DFT results

- ferroelectric LiNbO3: HSE06@PBE computed smallest direct gap 5.516 eV [experiment: smallest direct gap = 4.0 eV (single crystal, 298 K, direct transition)]
- reidite (ZrSiO4), (001) surface plane, film 10.5 angstroms in thickness: PET-OMAD-S (machine-learned potential) surface energy per unit area 1.05 J/m2
- 6H-ZnS in P63mc, neutral S vacancy (site 1 of 3), 36-atom cell: GGA-PBE mean radial displacement of the defect's first coordination shell (positive outward) -0.169 Å, largest atomic shift in the host crystal 0.757 Å
- Na2Au in I4/mcm: DFT-LDA DOS within ~0.4 eV of EF 0.293 states/eV per atom
- HfTi3N2 in Amm2, Sn substituting for Ti (site 2 of 2), 8.33% Sn: LAK DOS within ~0.4 eV of EF 0.461 states/eV per atom
- HfWNi4 in C2/m, (100) surface, 15.6 Å film: GGA-PBEsol computed Eg 0.00 eV
- WGeSi in Amm2, indium at the germanium position (In_Ge) (next to 5 Ge and 5 W), 1/8 substitution: r²SCAN DOS within ~0.4 eV of EF 0.208 states/eV per atom
- Ba4In2S5Te2(100) surface in P4/mbm, film 8.5 angstroms in thickness: GGA-PBE ionization energy 4.90 eV